First-principles data

rhombohedral bismuth ferrite, neutral Bi vacancy, 30-site supercell by PBE+U => total spin moment per cell 1.001 μ_B, max. atomic spin moment ms 4.164 μ_B